[PBE] monoclinic ZrCa2TeO6 (C2/m): ⟨d⟩ from the Zr site to its 6 NNs = 2.111 Å
[PBEsol] monoclinic Zr3SiO8 (C2/m): ⟨d⟩ from the Zr site to its 6 NNs = 2.094 Å
[rev-vdW-DF2] monoclinic Sn2ZrSe6 (C2/m): ⟨d⟩ from the Zr site to its 6 NNs = 2.717 Å
[PBE] monoclinic ZrWSi2O8 (Pm): ⟨d⟩ from the Zr site to its 6 NNs = 2.118 Å